Simulation summary

O (Pnnm) | SG4 | computed smallest valence-to-conduction band gap at the same k-point 3.875 eV